Computed values

compound  space group  method  calculated bandgap [eV]
cadmium telluride (CdTe3)  Cc, monoclinic  HSE  0.92